Relaxed structures from a DFT study of Co(cyclo[C(CHCH3)CHCHCHCH]) adsorbed on Co/Si-terminated CoSi2(110)

They can include metastable forms and reference structures, such as a clean host or a free molecule. Learned potentials proposed many of the starting structures, and made any amorphous part.

A slab (C7Co31H8Si60), relaxed in rev-vdW-DF2 with the first 54 atoms held:
106
Lattice="11.3475 0 0 -3.7825 10.6985 0 0 0 25" pbc="T T F"
Co 0 0 6
Si 6.935 0.446 6
Si 9.456 1.337 6
Co 5.043 1.783 6
Si 0.63 2.229 6
Si 3.152 3.12 6
Co -1.261 3.566 6
Si 5.674 4.012 6
Si 8.195 4.904 6
Co 3.783 5.349 6
Si -0.63 5.795 6
Si 1.891 6.687 6
Co -2.522 7.132 6
Si 4.413 7.578 6
Si 6.935 8.47 6
Co 2.522 8.915 6
Si -1.891 9.361 6
Si 0.63 10.253 6
Si 1.261 0.446 7.891
Co 8.195 0.892 7.891
Si 3.783 1.337 7.891
Si 6.304 2.229 7.891
Co 1.891 2.675 7.891
Si 8.826 3.12 7.891
Si 0 4.012 7.891
Co 6.935 4.458 7.891
Si 2.522 4.904 7.891
Si 5.043 5.795 7.891
Co 0.63 6.241 7.891
Si 7.565 6.687 7.891
Si -1.261 7.578 7.891
Co 5.674 8.024 7.891
Si 1.261 8.47 7.891
Si 3.782 9.361 7.891
Co -0.63 9.807 7.891
Si 6.304 10.253 7.891
Co 0 0 9.783
Si 6.935 0.446 9.783
Si 9.456 1.337 9.783
Co 5.043 1.783 9.783
Si 0.63 2.229 9.783
Si 3.152 3.12 9.783
Co -1.261 3.566 9.783
Si 5.674 4.012 9.783
Si 8.195 4.904 9.783
Co 3.783 5.349 9.783
Si -0.63 5.795 9.783
Si 1.891 6.687 9.783
Co -2.522 7.132 9.783
Si 4.413 7.578 9.783
Si 6.935 8.47 9.783
Co 2.522 8.915 9.783
Si -1.891 9.361 9.783
Si 0.63 10.253 9.783
Co 1.91 2.653 11.62
Si 8.828 3.13 11.636
Si 2.447 4.901 11.62
Co 0.571 6.234 11.619
Co 5.668 8.03 11.596
Co -0.583 9.849 11.595
Si 1.29 0.433 11.686
Co 8.168 0.895 11.678
Si 6.251 2.229 11.73
Si 0.001 3.989 11.693
Si 5.005 5.831 11.687
Si 7.548 6.71 11.698
Si -1.262 7.634 11.671
Si 1.248 8.448 11.671
Si 3.777 9.328 11.668
Si 6.323 10.227 11.666
Si 3.832 1.372 11.761
Co 6.928 4.44 11.87
Si 6.867 0.225 13.502
Si 9.704 1.206 13.498
Si 3.056 3.21 13.541
Co 10.062 3.538 13.486
Co 3.496 5.571 13.482
Co -2.56 7.449 13.509
Si 0.682 2.181 13.58
Si 5.382 4.194 13.557
Si -0.762 5.859 13.572
Si 4.513 7.631 13.576
Si 6.741 8.415 13.628
Co 2.515 8.716 13.551
Si 0.668 10.23 13.567
Co -3.651 10.498 13.555
Co 5.048 1.837 13.706
Co 7.772 2.279 13.749
Si 8.219 5.157 13.658
Si 1.476 6.647 13.739
Si -1.574 9.501 13.683
C 6.029 4.259 15.364
C 7.524 4.637 15.398
C 8.233 3.305 15.534
C 7.315 2.25 15.737
C 5.95 2.757 15.655
C 4.785 2.033 15.93
H 9.269 3.258 15.884
H 5.4 4.862 16.033
H 3.88 2.633 16.07
H 7.565 1.299 16.208
H 7.78 5.351 16.198
H 5.625 0.073 16.405
H 3.859 0.17 16.52
C 4.79 0.73 16.688
H 4.867 0.929 17.772

A slab (C7Co31H8Si60), relaxed in rev-vdW-DF2 with the first 54 atoms held:
106
Lattice="11.3475 0 0 -3.7825 10.6985 0 0 0 25" pbc="T T F"
Co 0 0 6
Si 6.935 0.446 6
Si 9.456 1.337 6
Co 5.043 1.783 6
Si 0.63 2.229 6
Si 3.152 3.12 6
Co -1.261 3.566 6
Si 5.674 4.012 6
Si 8.195 4.904 6
Co 3.783 5.349 6
Si -0.63 5.795 6
Si 1.891 6.687 6
Co -2.522 7.132 6
Si 4.413 7.578 6
Si 6.935 8.47 6
Co 2.522 8.915 6
Si -1.891 9.361 6
Si 0.63 10.253 6
Si 1.261 0.446 7.891
Co 8.195 0.892 7.891
Si 3.783 1.337 7.891
Si 6.304 2.229 7.891
Co 1.891 2.675 7.891
Si 8.826 3.12 7.891
Si 0 4.012 7.891
Co 6.935 4.458 7.891
Si 2.522 4.904 7.891
Si 5.043 5.795 7.891
Co 0.63 6.241 7.891
Si 7.565 6.687 7.891
Si -1.261 7.578 7.891
Co 5.674 8.024 7.891
Si 1.261 8.47 7.891
Si 3.782 9.361 7.891
Co -0.63 9.807 7.891
Si 6.304 10.253 7.891
Co 0 0 9.783
Si 6.935 0.446 9.783
Si 9.456 1.337 9.783
Co 5.043 1.783 9.783
Si 0.63 2.229 9.783
Si 3.152 3.12 9.783
Co -1.261 3.566 9.783
Si 5.674 4.012 9.783
Si 8.195 4.904 9.783
Co 3.783 5.349 9.783
Si -0.63 5.795 9.783
Si 1.891 6.687 9.783
Co -2.522 7.132 9.783
Si 4.413 7.578 9.783
Si 6.935 8.47 9.783
Co 2.522 8.915 9.783
Si -1.891 9.361 9.783
Si 0.63 10.253 9.783
Co 8.162 0.891 11.603
Co 1.892 2.657 11.599
Si 8.817 3.096 11.649
Co 6.967 4.487 11.594
Co 5.676 8.01 11.624
Si 1.302 8.487 11.638
Si 1.232 0.451 11.674
Si 3.784 1.347 11.688
Si 6.292 2.264 11.694
Si 0.014 3.995 11.684
Si 2.538 4.889 11.726
Si 5.066 5.779 11.676
Si -1.317 7.548 11.689
Si 3.804 9.355 11.676
Co -0.627 9.776 11.675
Si 6.281 10.253 11.681
Si 7.598 6.722 11.755
Co 0.651 6.265 11.955
Si 0.665 2.216 13.54
Co 10.058 3.425 13.484
Si 8.198 4.869 13.51
Co 3.944 5.15 13.533
Co 2.525 8.936 13.48
Si -2.035 9.447 13.47
Si 0.725 10.408 13.537
Co 11.265 0.029 13.558
Si 6.918 0.503 13.563
Si 9.285 1.241 13.598
Co 5.002 1.953 13.572
Si 2.979 3.043 13.596
Si -0.747 5.631 13.616
Si 4.458 7.524 13.562
Co -0.059 8.233 13.618
Si 6.831 8.458 13.598
Si 5.956 4.064 13.658
Co -2.493 7.168 13.71
Si 2.109 6.663 13.767
C -0.722 5.728 15.63
C -2.034 6.442 15.737
C 1.738 6.411 15.711
C 0.312 6.748 15.744
C -0.305 8.036 15.727
C -1.761 7.822 15.78
H 1.886 5.351 15.966
H -0.564 4.751 16.095
H 8.403 5.976 16.108
H -2.466 8.582 16.116
H 0.167 8.931 16.13
H 2.561 8.372 16.241
H 3.691 7.025 16.452
C 2.636 7.317 16.553
H 2.355 7.253 17.617

A slab (C7Co31H8Si60), relaxed in rev-vdW-DF2 with the first 54 atoms held:
106
Lattice="11.3475 0 0 -3.7825 10.6985 0 0 0 25" pbc="T T F"
Co 0 0 6
Si 6.935 0.446 6
Si 9.456 1.337 6
Co 5.043 1.783 6
Si 0.63 2.229 6
Si 3.152 3.12 6
Co -1.261 3.566 6
Si 5.674 4.012 6
Si 8.195 4.904 6
Co 3.783 5.349 6
Si -0.63 5.795 6
Si 1.891 6.687 6
Co -2.522 7.132 6
Si 4.413 7.578 6
Si 6.935 8.47 6
Co 2.522 8.915 6
Si -1.891 9.361 6
Si 0.63 10.253 6
Si 1.261 0.446 7.891
Co 8.195 0.892 7.891
Si 3.783 1.337 7.891
Si 6.304 2.229 7.891
Co 1.891 2.675 7.891
Si 8.826 3.12 7.891
Si 0 4.012 7.891
Co 6.935 4.458 7.891
Si 2.522 4.904 7.891
Si 5.043 5.795 7.891
Co 0.63 6.241 7.891
Si 7.565 6.687 7.891
Si -1.261 7.578 7.891
Co 5.674 8.024 7.891
Si 1.261 8.47 7.891
Si 3.782 9.361 7.891
Co -0.63 9.807 7.891
Si 6.304 10.253 7.891
Co 0 0 9.783
Si 6.935 0.446 9.783
Si 9.456 1.337 9.783
Co 5.043 1.783 9.783
Si 0.63 2.229 9.783
Si 3.152 3.12 9.783
Co -1.261 3.566 9.783
Si 5.674 4.012 9.783
Si 8.195 4.904 9.783
Co 3.783 5.349 9.783
Si -0.63 5.795 9.783
Si 1.891 6.687 9.783
Co -2.522 7.132 9.783
Si 4.413 7.578 9.783
Si 6.935 8.47 9.783
Co 2.522 8.915 9.783
Si -1.891 9.361 9.783
Si 0.63 10.253 9.783
Si 1.323 0.413 11.638
Si 6.285 2.232 11.629
Co 0.602 6.243 11.604
Co 5.638 7.99 11.606
Co -0.581 9.807 11.598
Si 3.794 1.337 11.682
Co 1.862 2.672 11.733
Si 8.881 3.136 11.669
Si -0.019 4.021 11.734
Co 6.959 4.43 11.7
Si 2.497 4.936 11.687
Si 5.02 5.775 11.698
Si 7.543 6.718 11.656
Si -1.262 7.6 11.678
Si 1.289 8.456 11.707
Si 3.773 9.353 11.691
Si 6.295 10.184 11.652
Co 8.226 0.932 11.8
Si 3.233 3.167 13.438
Co -3.624 10.374 13.435
Si 6.85 0.405 13.503
Si 9.696 1.172 13.541
Co 5.073 1.817 13.524
Si 8.274 5.108 13.453
Si 0.644 2.048 13.582
Co 10.04 3.597 13.584
Si 5.58 4.09 13.592
Co 3.729 5.402 13.579
Si -0.639 5.903 13.561
Si 1.765 6.662 13.576
Co -2.583 7.343 13.553
Si 4.42 7.605 13.569
Si 6.712 8.329 13.638
Co 2.527 8.896 13.576
Si 0.644 10.275 13.558
Co 7.517 2.87 13.732
Si -1.572 9.412 13.658
C 9.436 1.391 15.456
C 0.531 2.444 15.508
C 10.381 2.58 15.545
C 8.066 1.986 15.621
H 0.979 3.443 15.649
C 8.185 3.389 15.746
C 9.616 3.75 15.714
H 9.668 0.523 16.087
H 7.245 1.419 16.057
H -1.345 4.703 16.075
H 7.429 4.034 16.193
H 0.745 0.415 16.294
H 2.226 1.386 16.352
C 1.133 1.43 16.476
H 0.912 1.703 17.521

A slab (C7Co31H8Si60), relaxed in rev-vdW-DF2 with the first 54 atoms held:
106
Lattice="11.3475 0 0 -3.7825 10.6985 0 0 0 25" pbc="T T F"
Co 0 0 6
Si 6.935 0.446 6
Si 9.456 1.337 6
Co 5.043 1.783 6
Si 0.63 2.229 6
Si 3.152 3.12 6
Co -1.261 3.566 6
Si 5.674 4.012 6
Si 8.195 4.904 6
Co 3.783 5.349 6
Si -0.63 5.795 6
Si 1.891 6.687 6
Co -2.522 7.132 6
Si 4.413 7.578 6
Si 6.935 8.47 6
Co 2.522 8.915 6
Si -1.891 9.361 6
Si 0.63 10.253 6
Si 1.261 0.446 7.891
Co 8.195 0.892 7.891
Si 3.783 1.337 7.891
Si 6.304 2.229 7.891
Co 1.891 2.675 7.891
Si 8.826 3.12 7.891
Si 0 4.012 7.891
Co 6.935 4.458 7.891
Si 2.522 4.904 7.891
Si 5.043 5.795 7.891
Co 0.63 6.241 7.891
Si 7.565 6.687 7.891
Si -1.261 7.578 7.891
Co 5.674 8.024 7.891
Si 1.261 8.47 7.891
Si 3.782 9.361 7.891
Co -0.63 9.807 7.891
Si 6.304 10.253 7.891
Co 0 0 9.783
Si 6.935 0.446 9.783
Si 9.456 1.337 9.783
Co 5.043 1.783 9.783
Si 0.63 2.229 9.783
Si 3.152 3.12 9.783
Co -1.261 3.566 9.783
Si 5.674 4.012 9.783
Si 8.195 4.904 9.783
Co 3.783 5.349 9.783
Si -0.63 5.795 9.783
Si 1.891 6.687 9.783
Co -2.522 7.132 9.783
Si 4.413 7.578 9.783
Si 6.935 8.47 9.783
Co 2.522 8.915 9.783
Si -1.891 9.361 9.783
Si 0.63 10.253 9.783
Si 6.259 2.22 11.63
Co 1.882 2.679 11.621
Co 0.62 6.209 11.607
Si -1.239 7.596 11.649
Co -0.603 9.818 11.612
Si 1.268 0.444 11.683
Co 8.186 0.937 11.68
Si 3.783 1.35 11.7
Si 8.903 3.163 11.696
Si 2.529 4.906 11.708
Si 5.033 5.797 11.691
Si 7.58 6.714 11.698
Co 5.66 8.033 11.661
Si 1.275 8.443 11.702
Si 3.767 9.378 11.698
Si 6.314 10.251 11.671
Si -0.028 3.987 11.761
Co 6.974 4.458 11.77
Si 9.555 1.277 13.482
Co 5.064 1.783 13.545
Si 5.554 3.991 13.5
Si -0.594 5.804 13.539
Co -2.448 7.246 13.508
Si 4.403 7.559 13.528
Si 6.968 8.496 13.504
Co 0.038 0.001 13.557
Si 6.908 0.377 13.615
Si 0.72 2.241 13.581
Co 7.598 2.62 13.609
Si 3.097 3.079 13.577
Si 8.218 5.056 13.645
Co 3.755 5.351 13.584
Si 1.8 6.654 13.58
Co 2.523 8.882 13.573
Si -1.794 9.452 13.572
Si 0.602 10.242 13.552
Co 10.085 3.533 13.739
C 7.878 3.247 15.556
C 7.864 4.769 15.571
C 9.302 2.911 15.711
C -1.26 4.075 15.908
H 6.96 5.272 15.933
H 9.64 1.911 15.991
C 9.181 5.208 16.137
H 7.153 2.704 16.174
H -0.23 4.043 16.259
C -1.879 6.441 16.623
H -0.252 7.843 16.574
H 8.636 7.147 16.72
H 0.252 6.176 16.927
C -0.543 6.915 17.095
H -0.569 7.153 18.172

A slab (C7Co31H8Si60), relaxed in rev-vdW-DF2 with the first 54 atoms held:
106
Lattice="11.3475 0 0 -3.7825 10.6985 0 0 0 25" pbc="T T F"
Co 0 0 6
Si 6.935 0.446 6
Si 9.456 1.337 6
Co 5.043 1.783 6
Si 0.63 2.229 6
Si 3.152 3.12 6
Co -1.261 3.566 6
Si 5.674 4.012 6
Si 8.195 4.904 6
Co 3.783 5.349 6
Si -0.63 5.795 6
Si 1.891 6.687 6
Co -2.522 7.132 6
Si 4.413 7.578 6
Si 6.935 8.47 6
Co 2.522 8.915 6
Si -1.891 9.361 6
Si 0.63 10.253 6
Si 1.261 0.446 7.891
Co 8.195 0.892 7.891
Si 3.783 1.337 7.891
Si 6.304 2.229 7.891
Co 1.891 2.675 7.891
Si 8.826 3.12 7.891
Si 0 4.012 7.891
Co 6.935 4.458 7.891
Si 2.522 4.904 7.891
Si 5.043 5.795 7.891
Co 0.63 6.241 7.891
Si 7.565 6.687 7.891
Si -1.261 7.578 7.891
Co 5.674 8.024 7.891
Si 1.261 8.47 7.891
Si 3.782 9.361 7.891
Co -0.63 9.807 7.891
Si 6.304 10.253 7.891
Co 0 0 9.783
Si 6.935 0.446 9.783
Si 9.456 1.337 9.783
Co 5.043 1.783 9.783
Si 0.63 2.229 9.783
Si 3.152 3.12 9.783
Co -1.261 3.566 9.783
Si 5.674 4.012 9.783
Si 8.195 4.904 9.783
Co 3.783 5.349 9.783
Si -0.63 5.795 9.783
Si 1.891 6.687 9.783
Co -2.522 7.132 9.783
Si 4.413 7.578 9.783
Si 6.935 8.47 9.783
Co 2.522 8.915 9.783
Si -1.891 9.361 9.783
Si 0.63 10.253 9.783
Co 8.161 0.891 11.612
Co 1.89 2.689 11.634
Co 6.954 4.482 11.613
Co 5.708 7.991 11.62
Si 1.309 8.475 11.628
Si 6.269 10.251 11.649
Si 1.228 0.467 11.695
Si 3.779 1.344 11.688
Si 6.29 2.256 11.695
Si 8.823 3.118 11.682
Si -0.015 4.003 11.68
Si 2.529 4.912 11.694
Si 5.035 5.773 11.707
Co 0.603 6.267 11.672
Si -1.339 7.551 11.698
Si 3.812 9.344 11.677
Si 7.613 6.692 11.77
Co -0.645 9.776 11.862
Co 11.192 0.059 13.505
Si 0.607 2.25 13.51
Si 3.116 3.106 13.535
Si -0.675 5.684 13.491
Co 2.55 8.895 13.498
Si 6.959 0.463 13.578
Si 9.295 1.347 13.584
Co 5.04 1.842 13.553
Co 10.055 3.539 13.561
Si 5.774 4.052 13.58
Si 8.12 4.88 13.588
Co 3.81 5.305 13.588
Si 2.011 6.646 13.552
Si 4.476 7.579 13.57
Co 0.069 7.884 13.618
Si 6.853 8.47 13.555
Si -2.085 9.432 13.581
Si 0.76 10.32 13.567
Co -2.497 7.131 13.753
C -1.882 9.651 15.562
C -0.14 8.042 15.696
C -1.606 8.168 15.661
C 8.779 7.16 15.904
C -0.632 10.311 15.94
C 0.376 9.368 16.009
H -2.826 10.018 15.98
H 3.252 0.682 16.118
H 0.325 7.16 16.14
H 7.779 7.534 16.149
H -1.265 5.436 16.252
H 1.413 9.564 16.282
H 8.366 5.139 16.566
C 9.16 5.896 16.639
H -2.029 6.117 17.71
